{"compound": "hexagonal Ta₄Mo₃", "space_group": "P6/mmm, no. 191", "method": "DFT-r2SCAN", "ρ [g/cc]": 13.77, "average nearest-neighbour interatomic distance [Å]": 2.690, "a [Å]": 5.139, "lattice parameter c [Å]": 5.334, "mean interatomic distance between molybdenum and its 4 nearest neighbouring atoms [Å]": 2.570}
{"compound": "orthorhombic ordered AlSnSe₁.₅S₀.₅", "space_group": "Fmm2, no. 42", "method": "DFT (LDA)", "near-Fermi-level density of states (DOS, window half-width ≈ 0.4 eV) [states/eV per atom]": 0.264}
{"compound": "tetragonal K₂TeCl₄", "space_group": "I4/mmm, no. 139", "method": "DFT-HSE06", "remark": "without LO-TO splitting", "highest phonon wavenumber at q = 0 (without LO–TO splitting) [cm^-1]": 264}
{"compound": "TaNi4", "space_group": "I4/m", "method": "DFT-r2SCAN", "average volume per atom [Å³ per atom]": 11.7}
{"compound": "Zr4Al7B", "space_group": "P-6m2", "method": "PET-OMAD-S (machine-learned potential)", "remark": "doubtful: the cell and its end members may not have kept one structure", "ZrB₂–ZrAl₂ mixing energy (P6/mmm endmembers as reference) [meV/atom]": 161.3}
{"compound": "monoclinic HfPtSe₂Te₂", "space_group": "C2/m, no. 12", "method": "rVV10", "near-Fermi-level density of states (DOS, window half-width ≈ 0.4 eV) [states/eV per atom]": 0.256}
{"compound": "SnSi3", "space_group": "P-4m2", "method": "DFT-PBEsol", "average volume per atom [Å³ per atom]": 23.2}
{"compound": "tetragonal Ca₂AgInSe₄", "space_group": "I4̄2m, no. 121", "method": "DFT-PBEsol", "remark": "without LO-TO splitting", "highest phonon wavenumber at q = 0 (without LO–TO splitting) [cm^-1]": 221}
{"compound": "tetragonal ScZrRu₂", "space_group": "P4/mmm, no. 123", "method": "MACE-MPA-0 (machine-learned potential)", "average volume per atom [Å³ per atom]": 17.2}
{"compound": "NaPt2Se3", "space_group": "R-3m", "method": "DFT-r2SCAN", "remark": "without LO-TO splitting", "highest phonon wavenumber at q = 0 (without LO–TO splitting) [cm^-1]": 225}
{"compound": "Nowotny–Juza lithium zinc nitride", "system": "-0.5% uniaxial strain along [111]", "method": "PET-OMat-S+D3(BJ) (machine-learned potential)", "lowest Γ-point phonon frequency excluding acoustic modes (imaginary reported as negative) [cm^-1]": 352.5, "average lattice thermal conductivity at 300 K [W/(m K)]": 17.62, "in-plane (⊥ c) lattice thermal conductivity at 300 K [W/(m K)]": 17.54, "lattice thermal conductivity parallel to c (300 K) [W/(m K)]": 17.80, "directionally averaged lattice thermal conductivity at 300 K without isotope scattering [W/(m K)]": 21.42}
{"compound": "Mo2Ru4CuAl", "space_group": "R-3m", "method": "BEEF-vdW", "average volume per atom [Å³ per atom]": 14.2}